r2SCAN meta-GGA run on Y3MgN (space group R-3c) finished: bare plasma frequency ω_pl = 1.06 eV, rms band velocity at the Fermi level = 1.55 ×10⁵ m/s, ρλ = 76.1 ×10⁻¹⁶ Ω m², lowest Drude plasma frequency = 0.99 eV, ħω_p (max) = 1.09 eV, resistivity scaling figure of merit ρλ for the best axis = 72.3 ×10⁻¹⁶ Ω m²
r2SCAN meta-GGA run on Sn₂In₅Ca₄ (space group P2/m, monoclinic) finished: bare plasma frequency ω_pl = 4.41 eV, rms band velocity at the Fermi level = 6.34 ×10⁵ m/s, ρλ = 17.6 ×10⁻¹⁶ Ω m², lowest Drude plasma frequency = 3.41 eV, ħω_p (max) = 5.80 eV, resistivity scaling figure of merit ρλ for the best axis = 11.2 ×10⁻¹⁶ Ω m²
r2SCAN meta-GGA run on InLa₅Si₂ (space group I4/mcm, tetragonal) finished: bare plasma frequency ω_pl = 1.63 eV, rms band velocity at the Fermi level = 1.91 ×10⁵ m/s, ρλ = 39.9 ×10⁻¹⁶ Ω m², lowest Drude plasma frequency = 1.52 eV, ħω_p (max) = 1.68 eV, resistivity scaling figure of merit ρλ for the best axis = 37.2 ×10⁻¹⁶ Ω m²
r2SCAN meta-GGA run on La4In3Sn (space group I4/mmm) finished: bare plasma frequency ω_pl = 3.18 eV, rms band velocity at the Fermi level = 5.30 ×10⁵ m/s, ρλ = 29.4 ×10⁻¹⁶ Ω m², lowest Drude plasma frequency = 3.14 eV, ħω_p (max) = 3.20 eV, resistivity scaling figure of merit ρλ for the best axis = 28.7 ×10⁻¹⁶ Ω m²
r2SCAN meta-GGA run on ZnSrGe₂ (space group Cmcm, orthorhombic) finished: bare plasma frequency ω_pl = 4.53 eV, rms band velocity at the Fermi level = 7.96 ×10⁵ m/s, ρλ = 21.4 ×10⁻¹⁶ Ω m², lowest Drude plasma frequency = 2.29 eV, ħω_p (max) = 5.40 eV, resistivity scaling figure of merit ρλ for the best axis = 14.9 ×10⁻¹⁶ Ω m²
r2SCAN meta-GGA run on Sc2Zn7 (space group Cmcm) finished: bare plasma frequency ω_pl = 3.02 eV, rms band velocity at the Fermi level = 4.02 ×10⁵ m/s, ρλ = 24.2 ×10⁻¹⁶ Ω m², lowest Drude plasma frequency = 2.85 eV, ħω_p (max) = 3.20 eV, resistivity scaling figure of merit ρλ for the best axis = 20.7 ×10⁻¹⁶ Ω m²
r2SCAN meta-GGA run on Mn₂Tb₃C₆ (space group P6₃/m, hexagonal) finished: bare plasma frequency ω_pl = 2.27 eV, rms band velocity at the Fermi level = 3.66 ×10⁵ m/s, ρλ = 37.0 ×10⁻¹⁶ Ω m², lowest Drude plasma frequency = 1.99 eV, ħω_p (max) = 2.40 eV, resistivity scaling figure of merit ρλ for the best axis = 34.5 ×10⁻¹⁶ Ω m²
r2SCAN meta-GGA run on Pd₃S₈ (space group R3̄, rhombohedral) finished: bare plasma frequency ω_pl = 3.60 eV, rms band velocity at the Fermi level = 4.92 ×10⁵ m/s, ρλ = 19.4 ×10⁻¹⁶ Ω m², lowest Drude plasma frequency = 3.58 eV, ħω_p (max) = 3.61 eV, resistivity scaling figure of merit ρλ for the best axis = 19.2 ×10⁻¹⁶ Ω m²
r2SCAN+U run on AlMnO₄ (space group I4₁md, tetragonal) finished: bare plasma frequency ω_pl = 0.97 eV, rms band velocity at the Fermi level = 1.11 ×10⁵ m/s, ρλ = 65.0 ×10⁻¹⁶ Ω m², lowest Drude plasma frequency = 0.88 eV, ħω_p (max) = 1.02 eV, resistivity scaling figure of merit ρλ for the best axis = 60.6 ×10⁻¹⁶ Ω m²
r2SCAN meta-GGA run on Sc2MgAl (space group Fm-3m) finished: bare plasma frequency ω_pl = 3.32 eV, rms band velocity at the Fermi level = 3.78 ×10⁵ m/s, ρλ = 17.6 ×10⁻¹⁶ Ω m²
r2SCAN meta-GGA run on ZnWTi₂ (space group Fm3̄m, cubic) finished: bare plasma frequency ω_pl = 4.23 eV, rms band velocity at the Fermi level = 3.28 ×10⁵ m/s, ρλ = 9.81 ×10⁻¹⁶ Ω m²
r2SCAN meta-GGA run on In₂RuLa₄ (space group P2₁/m, monoclinic) finished: bare plasma frequency ω_pl = 1.54 eV, rms band velocity at the Fermi level = 2.00 ×10⁵ m/s, ρλ = 45.7 ×10⁻¹⁶ Ω m², lowest Drude plasma frequency = 1.39 eV, ħω_p (max) = 1.64 eV, resistivity scaling figure of merit ρλ for the best axis = 39.7 ×10⁻¹⁶ Ω m²
r2SCAN meta-GGA run on InBi₂S₄ (space group Pbam, orthorhombic) finished: bare plasma frequency ω_pl = 2.65 eV, rms band velocity at the Fermi level = 3.99 ×10⁵ m/s, ρλ = 29.9 ×10⁻¹⁶ Ω m², lowest Drude plasma frequency = 2.33 eV, ħω_p (max) = 2.87 eV, resistivity scaling figure of merit ρλ for the best axis = 24.9 ×10⁻¹⁶ Ω m²
r2SCAN meta-GGA run on TiRuRhSb (space group I-4m2) finished: bare plasma frequency ω_pl = 2.09 eV, rms band velocity at the Fermi level = 3.94 ×10⁵ m/s, ρλ = 50.9 ×10⁻¹⁶ Ω m², lowest Drude plasma frequency = 1.48 eV, ħω_p (max) = 2.95 eV, resistivity scaling figure of merit ρλ for the best axis = 27.1 ×10⁻¹⁶ Ω m²
r2SCAN meta-GGA run on SrCa2Rh6P6 (space group Immm) finished: bare plasma frequency ω_pl = 2.53 eV, rms band velocity at the Fermi level = 2.71 ×10⁵ m/s, ρλ = 23.9 ×10⁻¹⁶ Ω m², lowest Drude plasma frequency = 2.24 eV, ħω_p (max) = 2.82 eV, resistivity scaling figure of merit ρλ for the best axis = 20.1 ×10⁻¹⁶ Ω m²
r2SCAN meta-GGA run on TiHf₂Ca₃As₆ (space group C2/m, monoclinic) finished: bare plasma frequency ω_pl = 2.22 eV, rms band velocity at the Fermi level = 5.48 ×10⁵ m/s, ρλ = 56.3 ×10⁻¹⁶ Ω m², lowest Drude plasma frequency = 1.87 eV, ħω_p (max) = 2.39 eV, resistivity scaling figure of merit ρλ for the best axis = 48.9 ×10⁻¹⁶ Ω m²
r2SCAN meta-GGA run on Y2TiRh4As3 (space group P-4m2) finished: bare plasma frequency ω_pl = 2.05 eV, rms band velocity at the Fermi level = 2.20 ×10⁵ m/s, ρλ = 28.0 ×10⁻¹⁶ Ω m², lowest Drude plasma frequency = 2.00 eV, ħω_p (max) = 2.08 eV, resistivity scaling figure of merit ρλ for the best axis = 27.8 ×10⁻¹⁶ Ω m²
r2SCAN meta-GGA run on Al₂NiV (space group P4/mmm, tetragonal) finished: bare plasma frequency ω_pl = 3.09 eV, rms band velocity at the Fermi level = 3.23 ×10⁵ m/s, ρλ = 18.1 ×10⁻¹⁶ Ω m², lowest Drude plasma frequency = 3.05 eV, ħω_p (max) = 3.18 eV, resistivity scaling figure of merit ρλ for the best axis = 18.0 ×10⁻¹⁶ Ω m²
r2SCAN meta-GGA run on MoTa₆ (space group I4/mmm, tetragonal) finished: bare plasma frequency ω_pl = 7.33 eV, rms band velocity at the Fermi level = 5.74 ×10⁵ m/s, ρλ = 5.59 ×10⁻¹⁶ Ω m², lowest Drude plasma frequency = 5.99 eV, ħω_p (max) = 7.92 eV, resistivity scaling figure of merit ρλ for the best axis = 4.74 ×10⁻¹⁶ Ω m²
r2SCAN+U run on SrCuRuO5 (space group C2/c) finished: bare plasma frequency ω_pl = 1.06 eV, rms band velocity at the Fermi level = 1.08 ×10⁵ m/s, ρλ = 51.3 ×10⁻¹⁶ Ω m², lowest Drude plasma frequency = 0.95 eV, ħω_p (max) = 1.17 eV, resistivity scaling figure of merit ρλ for the best axis = 48.1 ×10⁻¹⁶ Ω m²
r2SCAN meta-GGA run on GaAu₄Sr₂Ge₃ (space group P4̄m2, tetragonal) finished: bare plasma frequency ω_pl = 5.14 eV, rms band velocity at the Fermi level = 7.36 ×10⁵ m/s, ρλ = 14.2 ×10⁻¹⁶ Ω m², lowest Drude plasma frequency = 4.40 eV, ħω_p (max) = 5.47 eV, resistivity scaling figure of merit ρλ for the best axis = 12.6 ×10⁻¹⁶ Ω m²
r2SCAN meta-GGA run on Ni₆Ca₂SiP (space group R3̄m, rhombohedral) finished: bare plasma frequency ω_pl = 3.17 eV, rms band velocity at the Fermi level = 3.59 ×10⁵ m/s, ρλ = 18.7 ×10⁻¹⁶ Ω m², lowest Drude plasma frequency = 2.12 eV, ħω_p (max) = 3.58 eV, resistivity scaling figure of merit ρλ for the best axis = 14.8 ×10⁻¹⁶ Ω m²
r2SCAN meta-GGA run on vanadium aluminum carbide (space group R3m, rhombohedral) finished: bare plasma frequency ω_pl = 4.15 eV, rms band velocity at the Fermi level = 3.52 ×10⁵ m/s, ρλ = 11.5 ×10⁻¹⁶ Ω m², lowest Drude plasma frequency = 2.16 eV, ħω_p (max) = 4.85 eV, resistivity scaling figure of merit ρλ for the best axis = 8.64 ×10⁻¹⁶ Ω m²
r2SCAN meta-GGA run on Tb₅Si₃C (space group P6₃/mcm, hexagonal) finished: bare plasma frequency ω_pl = 1.92 eV, rms band velocity at the Fermi level = 2.01 ×10⁵ m/s, ρλ = 30.0 ×10⁻¹⁶ Ω m², lowest Drude plasma frequency = 1.15 eV, ħω_p (max) = 2.90 eV, resistivity scaling figure of merit ρλ for the best axis = 14.7 ×10⁻¹⁶ Ω m²
r2SCAN meta-GGA run on AlZn₆CuBa₂ (space group R3̄m, rhombohedral) finished: bare plasma frequency ω_pl = 3.12 eV, rms band velocity at the Fermi level = 4.18 ×10⁵ m/s, ρλ = 22.2 ×10⁻¹⁶ Ω m², lowest Drude plasma frequency = 2.94 eV, ħω_p (max) = 3.20 eV, resistivity scaling figure of merit ρλ for the best axis = 21.9 ×10⁻¹⁶ Ω m²
r2SCAN meta-GGA run on BiMg2O4 (space group C2/m) finished: bare plasma frequency ω_pl = 1.75 eV, rms band velocity at the Fermi level = 3.09 ×10⁵ m/s, ρλ = 50.3 ×10⁻¹⁶ Ω m², lowest Drude plasma frequency = 0.42 eV, ħω_p (max) = 2.84 eV, resistivity scaling figure of merit ρλ for the best axis = 19.1 ×10⁻¹⁶ Ω m²
r2SCAN meta-GGA run on InZn₅Sr₆ (space group Cmmm, orthorhombic) finished: bare plasma frequency ω_pl = 3.68 eV, rms band velocity at the Fermi level = 4.85 ×10⁵ m/s, ρλ = 19.6 ×10⁻¹⁶ Ω m², lowest Drude plasma frequency = 3.48 eV, ħω_p (max) = 3.81 eV, resistivity scaling figure of merit ρλ for the best axis = 17.7 ×10⁻¹⁶ Ω m²
r2SCAN meta-GGA run on Ni₃Ca₂Ge₂ (space group Pmma, orthorhombic) finished: bare plasma frequency ω_pl = 2.88 eV, rms band velocity at the Fermi level = 3.17 ×10⁵ m/s, ρλ = 20.6 ×10⁻¹⁶ Ω m², lowest Drude plasma frequency = 1.17 eV, ħω_p (max) = 3.77 eV, resistivity scaling figure of merit ρλ for the best axis = 12.9 ×10⁻¹⁶ Ω m²
r2SCAN meta-GGA run on Zn₄Cu₅Pt (space group C2/m, monoclinic) finished: bare plasma frequency ω_pl = 6.94 eV, rms band velocity at the Fermi level = 8.85 ×10⁵ m/s, ρλ = 9.52 ×10⁻¹⁶ Ω m², lowest Drude plasma frequency = 6.64 eV, ħω_p (max) = 7.17 eV, resistivity scaling figure of merit ρλ for the best axis = 8.92 ×10⁻¹⁶ Ω m²
r2SCAN meta-GGA run on Cu9GaAl2 (space group P4/mmm) finished: bare plasma frequency ω_pl = 8.38 eV, rms band velocity at the Fermi level = 10.7 ×10⁵ m/s, ρλ = 7.72 ×10⁻¹⁶ Ω m², lowest Drude plasma frequency = 8.33 eV, ħω_p (max) = 8.40 eV, resistivity scaling figure of merit ρλ for the best axis = 7.72 ×10⁻¹⁶ Ω m²
r2SCAN meta-GGA run on RuTaY₂Si₂ (space group P4̄m2, tetragonal) finished: bare plasma frequency ω_pl = 2.79 eV, rms band velocity at the Fermi level = 3.23 ×10⁵ m/s, ρλ = 21.9 ×10⁻¹⁶ Ω m², lowest Drude plasma frequency = 1.67 eV, ħω_p (max) = 3.21 eV, resistivity scaling figure of merit ρλ for the best axis = 17.1 ×10⁻¹⁶ Ω m²
r2SCAN+rVV10 run on AgTeBr₄ (space group Cccm, orthorhombic) finished: bare plasma frequency ω_pl = 4.08 eV, rms band velocity at the Fermi level = 11.3 ×10⁵ m/s, ρλ = 33.5 ×10⁻¹⁶ Ω m², lowest Drude plasma frequency = 0.28 eV, ħω_p (max) = 5.05 eV, resistivity scaling figure of merit ρλ for the best axis = 21.8 ×10⁻¹⁶ Ω m²